{"formula": "AlN", "case": "nearest-neighbor O_N–Zr_Al pair, charge 0, spin 1, about Cs symmetry, nucleus: Al with 4 N at 1.85 to 1.90 Å, 3.33 Å from the atom with the most spin", "xc": "PBEsol on HSE06 geometries", "remark": "the ground state is unsure", "e²qQ/h of ²⁷Al [MHz]": -2.92, "site spin magnetisation (Voronoi-cell integration) [electrons]": 0.014}